First-principles data

Task: estimate the DFT-PBEsol result for orthorhombic magnesium germanium nitride.
Answer: volume 11.8 Å³ per atom